Relaxed structures from a DFT study of B on Ga's site next to a vacancy of Ga in GaN (P63mc)

They can include metastable forms and reference structures, such as a clean host or a free molecule. Learned potentials proposed many of the starting structures, and made any amorphous part.

A periodic cell (BGa148N150, net moment 3 μB), relaxed in HSE06:
299
Lattice="15.9242 0 0 -7.9621 13.7908 0 0 0 15.534" pbc="T T T"
B -0.036 1.764 0.011
Ga 3.056 1.845 0.031
Ga 6.334 1.843 -0.001
Ga 12.801 1.844 0.004
Ga -1.584 4.533 0.026
Ga 4.797 4.628 0.027
Ga 7.968 4.595 0.002
Ga 11.146 4.591 0.003
Ga -3.175 7.336 0
Ga -0.03 7.356 0.029
Ga 3.23 7.377 0.027
Ga 6.383 7.363 0.003
Ga 9.563 7.355 0.001
Ga -4.786 10.127 -0.001
Ga -1.602 10.123 0.004
Ga 1.592 10.116 0.001
Ga 4.795 10.14 0.002
Ga 7.967 10.111 0.002
Ga -6.425 12.917 0.005
Ga -3.208 12.884 0.004
Ga -0.008 12.876 0.001
Ga 3.191 12.877 0.003
Ga 6.41 12.902 0.008
N -0.011 1.813 1.665
N 12.74 1.838 1.947
N -6.378 12.868 1.949
N 3.169 1.838 1.956
N 6.36 1.839 1.951
N 9.554 1.836 1.951
N -1.595 4.589 1.951
N 1.602 4.603 2.015
N 4.789 4.605 1.961
N 7.965 4.595 1.955
N 11.147 4.594 1.954
N -3.179 7.349 1.951
N -0.006 7.362 1.961
N 3.196 7.366 1.962
N 6.374 7.357 1.955
N 9.559 7.354 1.954
N -4.777 10.115 1.951
N -1.595 10.117 1.955
N 1.591 10.115 1.954
N 4.781 10.12 1.954
N 7.964 10.109 1.953
N -3.19 12.873 1.954
N -0.004 12.872 1.953
N 3.183 12.871 1.953
N 6.372 12.867 1.951
Ga 1.551 0.933 2.52
Ga 14.359 0.933 2.517
Ga 0.03 3.647 2.457
Ga 4.763 0.923 2.584
Ga 7.956 0.921 2.585
Ga 11.149 0.919 2.584
Ga 3.171 3.694 2.555
Ga 6.371 3.676 2.593
Ga 9.556 3.675 2.591
Ga 12.739 3.673 2.588
Ga -1.585 6.426 2.592
Ga 1.595 6.418 2.557
Ga 4.781 6.439 2.601
Ga 7.966 6.435 2.59
Ga 11.151 6.433 2.59
Ga -3.185 9.191 2.587
Ga -0.001 9.197 2.593
Ga 3.186 9.201 2.593
Ga 6.371 9.195 2.591
Ga 9.557 9.192 2.59
Ga 7.961 11.946 2.589
Ga -4.783 11.956 2.585
Ga -1.598 11.955 2.59
Ga 1.589 11.954 2.589
Ga 4.778 11.957 2.589
N 1.573 0.925 4.49
N 4.772 0.918 4.537
N 7.96 0.92 4.54
N 11.147 0.919 4.537
N 14.344 0.925 4.488
N -0.004 3.652 4.47
N 3.195 3.675 4.53
N 6.372 3.677 4.545
N 9.556 3.676 4.544
N 12.737 3.676 4.536
N -1.591 6.431 4.541
N 1.592 6.445 4.534
N 7.964 6.435 4.544
N 11.149 6.433 4.543
N -3.186 9.191 4.541
N -0.002 9.197 4.545
N 3.186 9.199 4.545
N 6.37 9.195 4.544
N 9.555 9.193 4.543
N 7.961 11.948 4.537
N -4.781 11.953 4.538
N -1.596 11.953 4.544
N 1.59 11.954 4.543
N 4.777 11.955 4.54
N 4.779 6.437 4.55
Ga 3.172 1.841 5.149
Ga -1.579 4.582 5.147
Ga 1.585 4.589 5.123
Ga -0.003 1.843 5.158
Ga 6.364 1.837 5.176
Ga 9.555 1.837 5.177
Ga 12.748 1.835 5.155
Ga 4.774 4.593 5.176
Ga 7.963 4.595 5.179
Ga 11.15 4.594 5.179
Ga -3.181 7.351 5.178
Ga 0.004 7.353 5.173
Ga 3.18 7.354 5.175
Ga 6.371 7.355 5.18
Ga 9.557 7.354 5.179
Ga -4.778 10.114 5.177
Ga -1.595 10.114 5.178
Ga 1.591 10.115 5.179
Ga 4.778 10.116 5.179
Ga 7.963 10.113 5.18
Ga -6.375 12.88 5.156
Ga -3.19 12.873 5.176
Ga -0.003 12.873 5.178
Ga 3.184 12.872 5.177
Ga 6.372 12.88 5.157
N -0.003 1.837 7.114
N 3.178 1.836 7.112
N 6.366 1.836 7.131
N 9.554 1.836 7.132
N 12.741 1.836 7.115
N -1.59 4.591 7.111
N 1.587 4.593 7.101
N 4.774 4.594 7.133
N 7.963 4.595 7.133
N 11.15 4.593 7.134
N -3.184 7.353 7.132
N -0.002 7.353 7.132
N 3.183 7.355 7.132
N 6.372 7.356 7.133
N 9.556 7.354 7.133
N -4.777 10.114 7.132
N -1.595 10.114 7.133
N 1.591 10.114 7.132
N 4.778 10.115 7.133
N 7.963 10.115 7.134
N -6.372 12.873 7.114
N -3.189 12.872 7.132
N -0.002 12.872 7.133
N 3.184 12.872 7.132
N 6.37 12.874 7.115
Ga 0.002 3.677 7.748
Ga 1.591 0.917 7.751
Ga 4.769 0.922 7.763
Ga 7.959 0.919 7.769
Ga 11.15 0.921 7.765
Ga 14.33 0.918 7.754
Ga 3.174 3.675 7.753
Ga 6.368 3.675 7.765
Ga 9.555 3.675 7.767
Ga 12.747 3.672 7.761
Ga -1.592 6.426 7.76
Ga 1.591 6.426 7.755
Ga 4.777 6.435 7.761
Ga 7.963 6.434 7.767
Ga 11.149 6.433 7.767
Ga -3.185 9.192 7.768
Ga -0.002 9.193 7.764
Ga 3.184 9.194 7.765
Ga 6.37 9.195 7.767
Ga 9.555 9.194 7.767
Ga -4.783 11.954 7.765
Ga -1.596 11.953 7.767
Ga 1.591 11.953 7.768
Ga 4.78 11.955 7.765
Ga 7.961 11.957 7.762
N 1.59 0.915 9.703
N 4.767 0.923 9.722
N 7.958 0.92 9.725
N 11.151 0.921 9.724
N 14.328 0.916 9.706
N -0.001 3.674 9.706
N 3.175 3.674 9.722
N 6.368 3.675 9.72
N 9.555 3.675 9.722
N 12.746 3.671 9.724
N -1.593 6.423 9.72
N 1.591 6.426 9.72
N 4.778 6.436 9.715
N 7.963 6.434 9.721
N 11.149 6.433 9.722
N -3.186 9.191 9.724
N -0.002 9.193 9.719
N 3.184 9.196 9.72
N 6.369 9.194 9.721
N 9.555 9.193 9.722
N -4.785 11.954 9.724
N -1.597 11.953 9.722
N 1.591 11.953 9.723
N 4.781 11.955 9.722
N 7.961 11.957 9.723
Ga -0.002 1.832 10.327
Ga 4.775 4.597 10.344
Ga -0.004 7.353 10.347
Ga 3.186 7.355 10.346
Ga 3.169 1.832 10.361
Ga 6.362 1.838 10.359
Ga 9.554 1.836 10.359
Ga 12.748 1.832 10.367
Ga -1.584 4.586 10.366
Ga 1.58 4.588 10.358
Ga 7.961 4.595 10.355
Ga 11.15 4.592 10.353
Ga -3.182 7.35 10.358
Ga 6.37 7.355 10.354
Ga 9.556 7.353 10.356
Ga -4.778 10.115 10.358
Ga -1.594 10.113 10.357
Ga 1.591 10.113 10.357
Ga 4.778 10.116 10.356
Ga 7.962 10.115 10.353
Ga -6.374 12.88 10.367
Ga -3.191 12.874 10.357
Ga -0.003 12.872 10.358
Ga 3.185 12.871 10.356
Ga 6.37 12.879 10.364
N -0.005 1.826 12.26
N 3.148 1.831 12.324
N 6.353 1.838 12.317
N 9.556 1.834 12.315
N 12.761 1.826 12.332
N -1.569 4.573 12.334
N 1.565 4.581 12.342
N 4.772 4.601 12.297
N 7.96 4.594 12.31
N 11.152 4.591 12.308
N -3.176 7.346 12.315
N -0.004 7.352 12.3
N 3.187 7.353 12.299
N 6.372 7.356 12.309
N 9.559 7.353 12.31
N -4.777 10.118 12.314
N -1.594 10.114 12.311
N 1.591 10.111 12.312
N 4.779 10.119 12.311
N 7.964 10.114 12.307
N -6.378 12.891 12.331
N -3.193 12.876 12.312
N -0.005 12.872 12.312
N 3.184 12.871 12.311
N 6.373 12.888 12.327
Ga 7.954 0.921 12.948
Ga 11.155 0.917 12.95
Ga 3.175 3.683 12.921
Ga 6.362 3.68 12.945
Ga 9.555 3.675 12.944
Ga 12.741 3.672 12.949
Ga -1.582 6.419 12.947
Ga 1.59 6.427 12.918
Ga 4.778 6.437 12.941
Ga 7.964 6.434 12.945
Ga 11.151 6.431 12.944
Ga -3.184 9.191 12.946
Ga -0.003 9.19 12.946
Ga 3.186 9.194 12.945
Ga 6.371 9.195 12.944
Ga 9.556 9.193 12.944
Ga 7.96 11.949 12.946
Ga -1.6 11.955 12.945
Ga 1.59 11.953 12.946
Ga 4.78 11.96 12.947
Ga 1.537 0.939 12.994
Ga 4.751 0.924 12.955
Ga 14.373 0.934 12.987
Ga 0.006 3.61 12.98
Ga -4.787 11.961 12.95
N 3.35 3.592 14.837
N 1.604 6.661 14.833
N 4.703 0.935 14.908
N 7.949 0.926 14.902
N 11.187 0.925 14.903
N -0.225 3.223 14.924
N 6.372 3.683 14.898
N 9.557 3.674 14.896
N 12.731 3.671 14.896
N -1.569 6.377 14.904
N 4.79 6.446 14.896
N 7.97 6.436 14.899
N 11.153 6.429 14.897
N -3.187 9.188 14.901
N -0.011 9.199 14.901
N 3.201 9.219 14.9
N 6.374 9.2 14.897
N 9.557 9.193 14.897
N 7.958 11.943 14.894
N -4.814 11.988 14.904
N -1.609 11.964 14.9
N 1.592 11.959 14.9
N 4.803 11.992 14.901
N 1.338 1.034 14.984
N 14.533 1.01 14.981
Ga 9.564 1.836 15.532

A periodic cell (BGa148N150, charge -1, net moment 2 μB), relaxed in HSE06:
299
Lattice="15.9242 0 0 -7.9621 13.7908 0 0 0 15.534" pbc="T T T"
B -0.04 1.764 0.015
Ga 3.053 1.844 0.039
Ga 6.332 1.847 0
Ga 9.564 1.838 -0.001
Ga 12.803 1.848 0.006
Ga -1.572 4.545 0.026
Ga 4.791 4.642 0.027
Ga 7.965 4.598 0.002
Ga 11.151 4.595 0.003
Ga 6.368 7.364 0
Ga 9.563 7.355 0.001
Ga -4.784 10.127 0
Ga -1.596 10.12 0.003
Ga 4.787 10.136 0.001
Ga 7.965 10.111 0.003
Ga -6.425 12.918 0.008
Ga -3.208 12.886 0.006
Ga -0.008 12.875 0
Ga 3.19 12.876 0.002
Ga 6.408 12.903 0.011
N -0.014 1.809 1.666
N 12.739 1.838 1.949
N -0.002 7.358 1.95
N 1.591 10.116 1.949
N 3.17 1.832 1.961
N 6.36 1.838 1.953
N 9.554 1.837 1.952
N -1.594 4.587 1.953
N 1.601 4.575 2.049
N 4.786 4.601 1.961
N 7.965 4.595 1.955
N 11.147 4.594 1.955
N -3.179 7.35 1.952
N 3.191 7.361 1.951
N 6.373 7.356 1.955
N 9.559 7.353 1.955
N -4.778 10.115 1.953
N -1.596 10.117 1.956
N 4.781 10.12 1.955
N 7.964 10.109 1.955
N -6.379 12.867 1.952
N -3.19 12.872 1.956
N -0.004 12.873 1.954
N 3.183 12.872 1.954
N 6.371 12.866 1.954
Ga 1.549 0.937 2.522
Ga 14.36 0.935 2.518
Ga 0.046 3.654 2.47
Ga 1.593 6.382 2.53
Ga 4.761 0.923 2.586
Ga 7.955 0.921 2.585
Ga 11.149 0.918 2.584
Ga 3.153 3.698 2.567
Ga 6.365 3.679 2.592
Ga 9.556 3.676 2.59
Ga 12.745 3.676 2.588
Ga -1.573 6.428 2.579
Ga 4.766 6.441 2.588
Ga 7.962 6.436 2.588
Ga 11.154 6.434 2.588
Ga -3.182 9.19 2.584
Ga 0.002 9.182 2.579
Ga 3.182 9.186 2.578
Ga 6.367 9.193 2.589
Ga 9.556 9.192 2.59
Ga 1.589 11.948 2.585
Ga 7.959 11.946 2.59
Ga -4.783 11.956 2.585
Ga -1.597 11.952 2.589
Ga 4.776 11.954 2.588
N 1.571 0.924 4.494
N 4.773 0.914 4.54
N 7.96 0.92 4.541
N 11.146 0.918 4.539
N 14.342 0.921 4.491
N -0.019 3.643 4.492
N 3.206 3.665 4.549
N 6.374 3.676 4.545
N 9.555 3.676 4.544
N 12.733 3.675 4.537
N -1.592 6.43 4.537
N 1.591 6.447 4.535
N 4.779 6.435 4.545
N 7.964 6.435 4.543
N 11.148 6.433 4.543
N -3.188 9.191 4.541
N -0.003 9.196 4.539
N 3.186 9.198 4.539
N 6.37 9.194 4.543
N 9.554 9.193 4.544
N 7.96 11.947 4.539
N -4.781 11.952 4.54
N -1.596 11.953 4.544
N 1.59 11.954 4.541
N 4.776 11.954 4.541
Ga -1.58 4.582 5.15
Ga 1.583 4.588 5.101
Ga -0.006 1.842 5.165
Ga 3.173 1.839 5.155
Ga 6.364 1.838 5.176
Ga 9.554 1.837 5.177
Ga 12.748 1.835 5.156
Ga 4.773 4.593 5.177
Ga 7.962 4.596 5.178
Ga 11.149 4.594 5.179
Ga -3.178 7.349 5.174
Ga 0.007 7.35 5.165
Ga 3.174 7.351 5.166
Ga 6.367 7.353 5.175
Ga 9.556 7.353 5.178
Ga -4.777 10.113 5.177
Ga -1.592 10.111 5.174
Ga 1.591 10.11 5.17
Ga 4.774 10.113 5.174
Ga 7.961 10.112 5.18
Ga -6.375 12.88 5.157
Ga -3.189 12.871 5.177
Ga -0.002 12.871 5.176
Ga 3.183 12.871 5.176
Ga 6.37 12.879 5.157
N -0.004 1.833 7.121
N 3.178 1.832 7.119
N 6.366 1.836 7.132
N 9.554 1.837 7.133
N 12.74 1.835 7.116
N -1.594 4.592 7.115
N 1.587 4.592 7.093
N 4.777 4.595 7.135
N 7.963 4.596 7.133
N 11.149 4.593 7.135
N -3.185 7.353 7.13
N -0.004 7.354 7.127
N 3.185 7.356 7.127
N 6.373 7.356 7.13
N 9.556 7.354 7.133
N -4.778 10.114 7.133
N -1.595 10.114 7.13
N 1.591 10.114 7.127
N 4.777 10.115 7.13
N 7.962 10.115 7.134
N -6.372 12.871 7.116
N -3.189 12.871 7.133
N -0.002 12.872 7.133
N 3.184 12.872 7.132
N 6.369 12.873 7.117
Ga 0.004 3.68 7.745
Ga 3.171 3.677 7.748
Ga 1.59 6.424 7.746
Ga 1.59 0.917 7.755
Ga 4.769 0.921 7.765
Ga 7.959 0.919 7.769
Ga 11.15 0.92 7.767
Ga 14.329 0.917 7.758
Ga 6.367 3.676 7.766
Ga 9.555 3.676 7.769
Ga 12.747 3.673 7.763
Ga -1.591 6.428 7.76
Ga 4.775 6.437 7.758
Ga 7.962 6.435 7.767
Ga 11.15 6.434 7.768
Ga -3.184 9.191 7.767
Ga -0.001 9.19 7.762
Ga 3.182 9.192 7.762
Ga 6.368 9.194 7.766
Ga 9.555 9.193 7.768
Ga 1.591 11.95 7.767
Ga -4.783 11.954 7.766
Ga -1.596 11.951 7.767
Ga 4.779 11.953 7.765
Ga 7.96 11.957 7.763
N 1.589 0.915 9.706
N 4.768 0.922 9.723
N 7.958 0.921 9.726
N 11.151 0.922 9.725
N 14.327 0.916 9.709
N -0.001 3.675 9.703
N 3.175 3.675 9.717
N 6.37 3.675 9.72
N 9.555 3.676 9.724
N 12.745 3.671 9.726
N -1.595 6.424 9.717
N 1.591 6.429 9.708
N 4.78 6.438 9.709
N 7.963 6.435 9.721
N 11.149 6.434 9.722
N -3.186 9.192 9.723
N -0.002 9.195 9.714
N 3.184 9.197 9.714
N 6.369 9.195 9.72
N 9.555 9.194 9.722
N -4.785 11.955 9.725
N -1.597 11.953 9.722
N 1.59 11.953 9.722
N 4.78 11.956 9.722
N 7.961 11.958 9.724
Ga -0.002 1.837 10.329
Ga 4.774 4.6 10.34
Ga 3.182 7.354 10.348
Ga 3.169 1.836 10.359
Ga 6.362 1.839 10.362
Ga 9.554 1.837 10.361
Ga 12.748 1.834 10.371
Ga -1.581 4.588 10.366
Ga 1.58 4.597 10.362
Ga 7.961 4.596 10.357
Ga 11.151 4.594 10.356
Ga -3.179 7.35 10.36
Ga 0 7.352 10.35
Ga 6.367 7.355 10.355
Ga 9.556 7.353 10.358
Ga -4.777 10.115 10.36
Ga -1.591 10.111 10.359
Ga 1.591 10.109 10.359
Ga 4.774 10.114 10.358
Ga 7.961 10.115 10.354
Ga -6.374 12.881 10.37
Ga -3.19 12.874 10.36
Ga -0.003 12.87 10.36
Ga 3.184 12.87 10.358
Ga 6.369 12.879 10.367
N -0.005 1.83 12.261
N 3.149 1.832 12.32
N 6.354 1.839 12.318
N 9.556 1.835 12.316
N 12.76 1.828 12.334
N -1.569 4.575 12.332
N 1.567 4.589 12.329
N 4.775 4.603 12.29
N 7.961 4.596 12.311
N 11.152 4.592 12.31
N -3.178 7.348 12.315
N -0.01 7.356 12.287
N 3.193 7.357 12.285
N 6.374 7.358 12.307
N 9.559 7.354 12.311
N -4.778 10.12 12.315
N -1.595 10.117 12.31
N 1.59 10.112 12.31
N 4.779 10.121 12.31
N 7.964 10.116 12.307
N -6.378 12.893 12.333
N -3.193 12.878 12.313
N -0.005 12.873 12.313
N 3.184 12.872 12.311
N 6.373 12.89 12.329
Ga 3.169 3.695 12.906
Ga 6.359 3.684 12.947
Ga 9.555 3.677 12.947
Ga 4.77 6.442 12.942
Ga 7.962 6.437 12.948
Ga 11.153 6.433 12.948
Ga -3.181 9.192 12.948
Ga 6.368 9.196 12.945
Ga 9.555 9.194 12.946
Ga 1.59 11.948 12.948
Ga -1.6 11.954 12.948
Ga 4.78 11.959 12.95
Ga 7.959 11.951 12.948
Ga 1.538 0.945 12.994
Ga 4.749 0.928 12.955
Ga 7.953 0.921 12.95
Ga 11.155 0.918 12.953
Ga 14.375 0.938 12.989
Ga 0.018 3.624 12.979
Ga 12.746 3.676 12.952
Ga -1.573 6.424 12.951
Ga 1.591 6.449 12.992
Ga -0.001 9.182 12.956
Ga 3.184 9.185 12.955
Ga -4.786 11.963 12.952
N 3.376 3.573 14.817
N 1.603 6.564 14.844
N 4.702 0.938 14.909
N 7.949 0.929 14.904
N 11.187 0.928 14.905
N -0.232 3.216 14.919
N 6.371 3.685 14.899
N 9.558 3.677 14.899
N 12.735 3.674 14.899
N -1.568 6.383 14.902
N 7.968 6.439 14.901
N 11.155 6.433 14.9
N 4.786 6.451 14.892
N -3.191 9.192 14.902
N -0.023 9.213 14.902
N 3.211 9.232 14.901
N 6.376 9.203 14.897
N 9.557 9.195 14.898
N 7.959 11.944 14.896
N -4.816 11.99 14.906
N -1.614 11.97 14.901
N 1.592 11.963 14.901
N 4.806 11.997 14.902
N 1.337 1.034 14.985
N 14.532 1.01 14.982
Ga -3.16 7.337 15.532
Ga 0.048 7.321 15.525
Ga 3.15 7.34 15.523
Ga 1.591 10.104 15.524

A periodic cell (BGa148N150, charge -2, net moment 1 μB), relaxed in HSE06:
299
Lattice="15.9242 0 0 -7.9621 13.7908 0 0 0 15.534" pbc="T T T"
B -0.029 1.762 0.007
Ga 12.807 1.848 0.005
Ga 3.075 1.925 0
Ga -1.562 4.546 0.026
Ga 7.962 4.594 0
Ga 11.155 4.594 0.003
Ga -3.161 7.337 -0.001
Ga 9.56 7.354 0.001
Ga -4.786 10.129 0
Ga -1.599 10.124 0.004
Ga 4.789 10.134 0
Ga 7.964 10.11 0.002
Ga -6.419 12.932 0.004
Ga -3.204 12.885 0.005
Ga -0.009 12.876 -0.001
Ga 3.192 12.876 0.002
Ga 6.412 12.903 0.009
N -0.014 1.811 1.665
N 3.172 1.835 1.949
N 6.361 1.838 1.949
N 9.555 1.837 1.953
N 12.74 1.838 1.951
N -1.599 4.589 1.954
N 4.785 4.601 1.95
N 7.968 4.596 1.957
N 11.147 4.595 1.956
N -3.181 7.351 1.954
N -0.009 7.367 1.954
N 3.189 7.364 1.952
N 6.373 7.357 1.955
N 9.558 7.354 1.956
N -4.78 10.115 1.954
N -1.599 10.12 1.96
N 1.59 10.117 1.951
N 4.782 10.122 1.956
N 7.964 10.109 1.956
N -6.378 12.867 1.951
N -3.19 12.869 1.959
N -0.004 12.873 1.955
N 3.184 12.872 1.955
N 6.371 12.867 1.954
N 1.583 4.591 2.114
Ga 1.559 0.945 2.506
Ga 14.365 0.937 2.516
Ga 0.04 3.655 2.476
Ga 3.149 3.703 2.539
Ga 1.588 6.394 2.538
Ga 4.755 0.929 2.572
Ga 7.951 0.924 2.58
Ga 11.15 0.919 2.584
Ga 6.356 3.683 2.576
Ga 9.553 3.677 2.589
Ga 12.744 3.677 2.587
Ga -1.573 6.429 2.581
Ga 4.764 6.43 2.575
Ga 7.959 6.434 2.585
Ga 11.152 6.434 2.588
Ga -3.184 9.191 2.585
Ga -0.001 9.188 2.581
Ga 3.183 9.184 2.576
Ga 6.366 9.19 2.586
Ga 9.555 9.192 2.589
Ga 1.589 11.949 2.584
Ga 7.962 11.948 2.587
Ga -4.783 11.958 2.583
Ga -1.599 11.955 2.59
Ga 4.778 11.954 2.587
N 1.57 0.924 4.488
N 4.774 0.914 4.534
N 7.96 0.92 4.539
N 11.147 0.919 4.54
N 14.34 0.92 4.491
N -0.03 3.639 4.501
N 3.207 3.665 4.543
N 6.375 3.677 4.539
N 9.555 3.676 4.545
N 12.73 3.675 4.539
N -1.594 6.431 4.54
N 4.778 6.437 4.541
N 7.964 6.436 4.543
N 11.147 6.434 4.545
N 1.589 6.461 4.546
N -3.189 9.192 4.543
N -0.005 9.201 4.543
N 3.187 9.202 4.539
N 6.37 9.195 4.543
N 9.554 9.193 4.545
N 7.959 11.947 4.539
N -4.782 11.952 4.54
N -1.596 11.954 4.546
N 1.59 11.955 4.542
N 4.776 11.955 4.542
Ga 3.173 1.843 5.146
Ga 1.583 4.589 5.077
Ga -0.005 1.84 5.164
Ga 6.361 1.84 5.169
Ga 9.553 1.837 5.176
Ga 12.749 1.836 5.156
Ga -1.583 4.582 5.154
Ga 4.771 4.592 5.167
Ga 7.959 4.595 5.174
Ga 11.148 4.594 5.18
Ga -3.179 7.35 5.175
Ga 0.006 7.353 5.17
Ga 3.176 7.353 5.166
Ga 6.364 7.352 5.172
Ga 9.554 7.353 5.178
Ga -4.778 10.115 5.178
Ga -1.594 10.114 5.176
Ga 1.591 10.111 5.171
Ga 4.775 10.114 5.174
Ga 7.96 10.112 5.179
Ga -6.375 12.885 5.153
Ga -3.19 12.875 5.174
Ga -0.003 12.873 5.176
Ga 3.183 12.871 5.176
Ga 6.37 12.879 5.157
N -0.004 1.831 7.121
N 3.178 1.831 7.112
N 6.366 1.836 7.127
N 9.554 1.837 7.133
N 12.74 1.836 7.117
N -1.596 4.593 7.118
N 1.586 4.593 7.082
N 4.778 4.596 7.128
N 7.963 4.596 7.131
N 11.148 4.594 7.136
N -3.186 7.354 7.132
N -0.007 7.356 7.131
N 3.186 7.358 7.127
N 6.373 7.357 7.128
N 9.555 7.354 7.134
N -4.778 10.114 7.134
N -1.596 10.115 7.132
N 1.591 10.115 7.128
N 4.777 10.116 7.13
N 7.962 10.115 7.135
N -6.373 12.871 7.114
N -3.189 12.871 7.131
N -0.002 12.872 7.133
N 3.184 12.872 7.133
N 6.369 12.873 7.117
Ga 0.008 3.681 7.742
Ga 3.17 3.678 7.741
Ga 1.591 6.421 7.744
Ga 1.592 0.918 7.754
Ga 4.767 0.924 7.763
Ga 7.956 0.921 7.77
Ga 11.15 0.921 7.768
Ga 14.331 0.918 7.76
Ga 6.364 3.677 7.764
Ga 9.553 3.676 7.769
Ga 12.747 3.674 7.766
Ga -1.591 6.428 7.763
Ga 4.774 6.434 7.758
Ga 7.96 6.434 7.767
Ga 11.149 6.434 7.77
Ga -3.185 9.192 7.769
Ga -0.001 9.191 7.765
Ga 3.182 9.191 7.764
Ga 6.367 9.193 7.767
Ga 9.554 9.194 7.769
Ga -4.783 11.956 7.766
Ga -1.597 11.953 7.768
Ga 1.59 11.95 7.769
Ga 4.78 11.953 7.766
Ga 7.962 11.958 7.764
N 1.589 0.914 9.701
N 4.769 0.923 9.718
N 7.958 0.921 9.725
N 11.151 0.922 9.726
N 14.327 0.916 9.71
N 0.002 3.675 9.699
N 3.176 3.674 9.704
N 6.37 3.674 9.715
N 9.555 3.676 9.724
N 12.746 3.671 9.728
N -1.595 6.424 9.719
N 1.592 6.428 9.703
N 4.78 6.437 9.705
N 7.963 6.435 9.72
N 11.149 6.433 9.724
N -3.186 9.191 9.724
N -0.002 9.195 9.715
N 3.184 9.198 9.715
N 6.369 9.195 9.72
N 9.555 9.193 9.723
N -4.785 11.955 9.724
N -1.597 11.953 9.722
N 1.59 11.953 9.723
N 4.781 11.955 9.723
N 7.961 11.957 9.724
Ga 0.002 1.839 10.33
Ga 4.769 4.596 10.348
Ga 3.169 1.841 10.367
Ga 6.358 1.841 10.366
Ga 9.553 1.837 10.363
Ga 12.749 1.833 10.373
Ga -1.576 4.587 10.37
Ga 1.588 4.594 10.371
Ga 7.957 4.594 10.361
Ga 11.151 4.593 10.359
Ga -3.178 7.349 10.363
Ga 0.004 7.349 10.353
Ga 3.182 7.35 10.351
Ga 6.364 7.352 10.358
Ga 9.554 7.352 10.36
Ga -4.777 10.116 10.362
Ga -1.591 10.112 10.362
Ga 1.591 10.108 10.363
Ga 4.774 10.112 10.361
Ga 7.96 10.115 10.357
Ga -6.373 12.885 10.373
Ga -3.19 12.878 10.363
Ga -0.004 12.872 10.362
Ga 3.184 12.87 10.36
Ga 6.37 12.879 10.369
N -0.004 1.83 12.26
N 3.147 1.824 12.31
N 6.353 1.839 12.317
N 9.557 1.835 12.317
N 12.761 1.828 12.335
N -1.565 4.573 12.334
N 1.576 4.587 12.32
N 4.779 4.605 12.281
N 7.963 4.594 12.31
N 11.155 4.591 12.311
N -3.178 7.347 12.317
N -0.01 7.355 12.286
N 3.193 7.356 12.283
N 6.375 7.358 12.307
N 9.559 7.353 12.312
N -4.778 10.118 12.316
N -1.594 10.116 12.311
N 1.591 10.111 12.312
N 4.779 10.12 12.312
N 7.963 10.115 12.309
N -6.379 12.89 12.333
N -3.192 12.876 12.312
N -0.004 12.873 12.313
N 3.184 12.872 12.313
N 6.373 12.889 12.329
Ga 9.554 3.678 12.95
Ga 4.767 6.432 12.946
Ga 7.959 6.434 12.95
Ga 11.153 6.432 12.95
Ga 6.367 9.192 12.948
Ga 9.555 9.193 12.947
Ga 4.741 0.934 12.969
Ga 7.949 0.924 12.953
Ga 11.156 0.918 12.955
Ga 14.38 0.94 12.99
Ga 1.546 0.951 12.999
Ga 0.039 3.627 12.981
Ga 3.182 3.685 12.996
Ga 6.348 3.686 12.96
Ga 12.752 3.676 12.954
Ga -1.569 6.422 12.952
Ga 1.593 6.433 12.999
Ga -3.181 9.192 12.95
Ga 0 9.178 12.96
Ga 3.183 9.178 12.96
Ga 1.589 11.947 12.951
Ga -4.785 11.965 12.954
Ga -1.602 11.955 12.951
Ga 4.781 11.957 12.952
Ga 7.962 11.951 12.952
N 3.301 3.611 14.837
N 1.587 6.608 14.839
N 4.718 0.906 14.912
N 7.954 0.927 14.905
N 11.19 0.928 14.907
N -0.231 3.215 14.915
N 6.393 3.687 14.902
N 9.567 3.678 14.9
N 12.741 3.675 14.901
N -1.571 6.385 14.904
N 4.786 6.444 14.891
N 7.971 6.439 14.901
N 11.155 6.433 14.902
N -3.193 9.192 14.904
N -0.03 9.225 14.904
N 3.214 9.234 14.904
N 6.377 9.199 14.9
N 9.556 9.193 14.899
N 7.962 11.943 14.899
N -4.816 11.985 14.907
N -1.61 11.963 14.902
N 1.594 11.963 14.903
N 4.808 11.997 14.904
N 1.336 1.032 14.985
N 14.53 1.007 14.981
Ga 9.563 1.839 15.532
Ga 6.321 1.851 15.521
Ga 4.718 4.586 15.519
Ga 0.042 7.336 15.527
Ga 3.15 7.326 15.519
Ga 6.358 7.349 15.531
Ga 1.592 10.101 15.524
